| compound | symmetry | system | theory | remark | result | experiment |
|---|---|---|---|---|---|---|
| Ca$_2$PdAu | - | film, in (110) orientation,, ca. 10 Å thick, outermost calcium exchanged for magnesium | HSE12 | doubtful | density of states within about 0.2 eV of the Fermi level 0.331 states/eV per atom | - |
| trigonal UBi$_2$O$_6$ (10-10) | P-3m1, No. 164 | 10.0 Å thick film | HSE06 | - | theoretical smallest direct gap 3.111 eV | - |
| stannite Cu$_2$HgSnSe$_4$ | - | Ru incorporated on the Sn sublattice, sublattice concentration 1/5 | r2SCAN+rVV10 | - | substitution energy 1.5 eV | - |
| tetragonal Ti$_2$PdCu$_2$ | P4/nmm, No. 129 | - | r2SCAN+SOC | - | density of states within about 0.2 eV of the Fermi level 0.455 states/eV per atom | - |
| InGaNAs | Pmm2 | neutral Ga vacancy, 32-atom cell | vdW-DF-cx | - | density of states within about 0.4 eV of the Fermi level 0.208 states/eV per atom | - |
| CoPd2Al3 | P4/mmm | (110) surface, 8.2 Å film | PBEsol | - | net magnetic moment 0.0 μB per atom | - |
| Pb₃SSeTe | No. 156 | arsenic substitutional on selenium (site 2 of 2), on 1 of 6 sublattice sites | r2SCAN+rVV10 | doubtful | substitution energy 1.7 eV | - |
| 4H-AgI | P6$_3$mc, No. 186 | nanosheet, 4L | HSE06+D3 | - | theoretical smallest direct gap 2.740 eV; hole mass (harmonic mean over directions) 0.685 m_e | bulk AgI (wurtzite, P63mc): band gap 2.8 eV (300 K) |